Computed values

- Hf3Se5Te, sheet: DFT (LDA) ionisation energy 5.54 eV
- HfZr2S6, nanosheet, +1.5% uniaxial strain in its plane, at right angles to a shortest lattice vector: DFT-PBE ionisation energy 6.32 eV
- HfSn2SSe5, sheet: DFT-r2SCAN ionisation energy 6.30 eV
- GeC, nanosheet, +0.8% uniaxial strain along a shortest lattice vector: PBE+D3 ionisation energy 4.46 eV
- GeBi2Se4, sheet: DFT-r2SCAN (remark: doubtful) ionisation energy 5.91 eV
- GeSb2Se4, sheet: rev-vdW-DF2 (remark: doubtful) ionisation energy 5.87 eV
- InOCl, sheet: DFT-r2SCAN ionisation energy 8.02 eV
- HfPtS4, sheet, +1% biaxial strain in its plane: DFT-PBE ionisation energy 6.05 eV
- ordered Sb2S1.5Se1.5, nanosheet: DFT-HSE06 (remark: doubtful) ionisation energy 6.01 eV
- SnSe, sheet: DFT-PBEsol ionisation energy 4.20 eV
- WMoSe4, sheet, on the lattice of WMoS4: DFT-PBE ionisation energy 5.05 eV
- CrGaBr6, nanosheet: DFT-HSE06 ionisation energy 7.70 eV